Simulation summary

Hf5Si3 (P63/mcm) | HSEsol | density of states within about 0.4 eV of the Fermi level: 0.354 states/eV per atom
Mg2AuIn (P4/mmm), copper-for-magnesium substitution (CuMg), 1 in every 16 substituted | PBEsol | density of states within about 0.4 eV of the Fermi level: 0.341 states/eV per atom
ScMoB2 (Amm2), neutral molybdenum monovacancy (VMo), simulation box of 28 atoms | PBEsol | density of states within about 0.4 eV of the Fermi level: 0.509 states/eV per atom
ordered In4.5Ga0.5Sn (P4/mmm), neutral tin monovacancy (VSn), simulation box of 24 atoms | r2SCAN | density of states within about 0.4 eV of the Fermi level: 0.464 states/eV per atom
HfZrCu2Sn4 (P4mm), neutral Zr vacancy, 32-atom cell | PBEsol | density of states within about 0.4 eV of the Fermi level: 0.429 states/eV per atom
SrFeRhAs2 (I-4m2) | r2SCAN+rVV10+SOC | density of states within about 0.4 eV of the Fermi level: 0.461 states/eV per atom
VCrB2 (Amm2), molybdenum-for-vanadium substitution (Mo_V), 1 in every 7 substituted | HSE12s | density of states within about 0.4 eV of the Fermi level: 0.329 states/eV per atom
plutonium tribromide (Cmcm) | rVV10+SOC (remark: doubtful) | density of states within about 0.4 eV of the Fermi level: 1.292 states/eV per atom
FePtPd2Ni4 (Pmmm) | PBEsol | density of states within about 0.4 eV of the Fermi level: 1.209 states/eV per atom | spin polarisation near the Fermi level: -41.73 % | largest spin moment on one atom: 3.006 μB
Sc5Fe2Cu (Fmmm) | PBEsol | density of states within about 0.4 eV of the Fermi level: 1.117 states/eV per atom
MnRuBi4 (P2/m) | PBEsol | density of states within about 0.4 eV of the Fermi level: 0.622 states/eV per atom | spin polarisation near the Fermi level: -31.83 % | largest spin moment on one atom: 2.683 μB
Y8Ni (P-62m), erbium-for-yttrium substitution (ErY) (14-fold site), with 6.25% erbium | PBEsol | density of states within about 0.4 eV of the Fermi level: 1.468 states/eV per atom | spin polarisation near the Fermi level: -15.70 % | largest spin moment on one atom: 2.530 μB
Hf2Ta2C3N (Pmmm), neutral carbon antisite on the nitrogen site (CN), simulation box of 32 atoms | r2SCAN | density of states within about 0.4 eV of the Fermi level: 0.215 states/eV per atom
FeRh4CuGa2 (P4/mmm), neutral Rh vacancy, 32-atom cell | PBEsol | density of states within about 0.4 eV of the Fermi level: 0.596 states/eV per atom | spin polarisation near the Fermi level: -13.75 % | net spin moment of the cell: 17.49 μB | largest spin moment on one atom: 3.204 μB
CaTi3Bi4 (Fmmm), zirconium-for-calcium substitution (ZrCa), 1 in every 4 substituted | r2SCAN+rVV10 | density of states within about 0.4 eV of the Fermi level: 0.469 states/eV per atom
palladium silicide (P31m) | r2SCAN | density of states within about 0.4 eV of the Fermi level: 0.215 states/eV per atom
RuCoNi6Si8 (Pm), germanium-for-silicon substitution (GeSi) (site 7 of 8), 1 in every 16 substituted | OFR2 | density of states within about 0.4 eV of the Fermi level: 0.298 states/eV per atom
Mg6Ni2Ag (C2/m) | r2SCAN | density of states within about 0.4 eV of the Fermi level: 0.429 states/eV per atom
Nb3Mo4 (R-3) | vdW-DF2 | density of states within about 0.4 eV of the Fermi level: 0.635 states/eV per atom
CaRh2GeP (I4mm), indium-for-germanium substitution (InGe), with 20% indium | HSE06 | density of states within about 0.4 eV of the Fermi level: 0.310 states/eV per atom
SnHf2MoS8 (C2/m), neutral sulfur monovacancy (VS) (next to 2 Hf and 1 Sn), simulation box of 24 atoms | PBEsol | density of states within about 0.4 eV of the Fermi level: 0.360 states/eV per atom
Sc10In3Sb3 (P-62m) | r2SCAN | density of states within about 0.4 eV of the Fermi level: 0.727 states/eV per atom
δ3-molybdenum mononitride | optB88-vdW | density of states within about 0.4 eV of the Fermi level: 0.386 states/eV per atom
Pt3Si (Pnma), copper-for-platinum substitution (CuPt) (site 2 of 2), 1 in every 24 substituted | HSE06 | density of states within about 0.4 eV of the Fermi level: 0.224 states/eV per atom